## BaMnGa2Ge in P4/mmm
DFT-HSE06 results
wavenumber of the lowest-lying optical phonon at the Brillouin zone centre (negative if imaginary): 108.2 cm^-1

## Ga2PbBr6 in R3, -4.5% biaxial (0001) strain at constant perpendicular cell length
HSE06+D3 results
wavenumber of the lowest-lying optical phonon at the Brillouin zone centre (negative if imaginary): 19.48 cm^-1

## Ca2Cd3Se4Te in Cm
DFT-r2SCAN results
wavenumber of the lowest-lying optical phonon at the Brillouin zone centre (negative if imaginary): 26.43 cm^-1

## BN (boron nitride) in Fmm2, shear strain of +4.5% between the [001] and [100] directions
DFT (LDA) results
wavenumber of the lowest-lying optical phonon at the Brillouin zone centre (negative if imaginary): 760.3 cm^-1

## ScTiNO2 in I2_12_12_1
DFT-r2SCAN results
wavenumber of the lowest-lying optical phonon at the Brillouin zone centre (negative if imaginary): -82.88 cm^-1
relative permittivity εr (electronic contribution, averaged over directions): 7.446
orientationally averaged refractive index in the long-wavelength limit: 2.729

## Ta2O5 (ditantalum pentoxide) in Pmmn, ε_biax = -1% in the (001) plane
DFT-r2SCAN results
wavenumber of the lowest-lying optical phonon at the Brillouin zone centre (negative if imaginary): 25.22 cm^-1
mean phonon thermal conductivity κph at a temperature of 300 K: 10.87 W/m·K
direction-averaged lattice contribution to the thermal conductivity at room temperature with every element isotopically pure: 10.88 W/m·K
experiment: Ta2O5 (phase not stated): thermal conductivity = 0.12 W/(m K) (cross-plane, 0.5-2.0 um sputtered film on silicon)

## α-yttrium sulfofluoride
DFT-r2SCAN results
wavenumber of the lowest-lying optical phonon at the Brillouin zone centre (negative if imaginary): 113.0 cm^-1
relative permittivity εr (electronic contribution, averaged over directions): 5.336
orientationally averaged refractive index in the long-wavelength limit: 2.310

## RuTeSe in Pmn2_1
DFT-r2SCAN results
wavenumber of the lowest-lying optical phonon at the Brillouin zone centre (negative if imaginary): 112.8 cm^-1
mean phonon thermal conductivity κph at a temperature of 300 K: 20.84 W/m·K
direction-averaged lattice contribution to the thermal conductivity at room temperature with every element isotopically pure: 23.83 W/m·K

## ScZr2N in Cmmm
DFT-HSE06 results
wavenumber of the lowest-lying optical phonon at the Brillouin zone centre (negative if imaginary): 153.1 cm^-1

## CaBi2ZrO6 in R3, at 6 GPa
r²SCAN+D3(BJ) results
wavenumber of the lowest-lying optical phonon at the Brillouin zone centre (negative if imaginary): 87.48 cm^-1
relative permittivity εr (electronic contribution, averaged over directions): 5.402
orientationally averaged refractive index in the long-wavelength limit: 2.324
signed birefringence (nε − nω): -0.080

## Y2ZnC in P63/mmc
PET-OMat-S (machine-learned potential) results
wavenumber of the lowest-lying optical phonon at the Brillouin zone centre (negative if imaginary): 25.27 cm^-1

## MgCl2 (anhydrous magnesium chloride) in I-42d
DFT-r2SCAN results
remark: doubtful: it relaxed to a cell whose proportions differ from the given one's by over 8%
wavenumber of the lowest-lying optical phonon at the Brillouin zone centre (negative if imaginary): 61.99 cm^-1
relative permittivity εr (electronic contribution, averaged over directions): 2.316
orientationally averaged refractive index in the long-wavelength limit: 1.522
signed birefringence (nε − nω): 0.013
experiment: MgCl2 (hexagonal): refractive index = 1.59 (at 589 nm, lower of two listed values)

## AgAsCO in P2_1/m
r²SCAN+D3(BJ) results
wavenumber of the lowest-lying optical phonon at the Brillouin zone centre (negative if imaginary): 24.30 cm^-1

## KMgCuSe2 in P2/c
DFT-r2SCAN results
wavenumber of the lowest-lying optical phonon at the Brillouin zone centre (negative if imaginary): -39.07 cm^-1
relative permittivity εr (electronic contribution, averaged over directions): 4.391
orientationally averaged refractive index in the long-wavelength limit: 2.095

## GaAlWO6 in P-31c
r²SCAN+D3(BJ) results
wavenumber of the lowest-lying optical phonon at the Brillouin zone centre (negative if imaginary): 116.8 cm^-1
relative permittivity εr (electronic contribution, averaged over directions): 4.809
orientationally averaged refractive index in the long-wavelength limit: 2.193
signed birefringence (nε − nω): -0.137

## hexagonal-diamond germanium, ε_[1-100] = +1%, uniaxial
MACE-MPA-0 (machine-learned potential) results
wavenumber of the lowest-lying optical phonon at the Brillouin zone centre (negative if imaginary): 75.78 cm^-1